Calculated properties

Crystal  Space group  Theory  Result
La4ZnC  C2/c, No. 15  r²SCAN  La 5d orbital occupancy per atom 2.2; occupied La 5d band centre relative to EF -1.33 eV; La 4f orbital occupancy per atom 0.1; occupied La 4f band centre relative to EF -1.21 eV; Zn 3d orbital occupancy per atom 9.9; occupied Zn 3d band centre relative to EF -7.09 eV
AgNiO(AsO4)  P-1, No. 2  r2SCAN+U  rigidity modulus 43.3 GPa; Young's modulus of elasticity 109 GPa; Poisson's ratio σ 0.26; density ρ 5.56 g/cc; bulk modulus B 66.0 GPa; universal anisotropy 1.2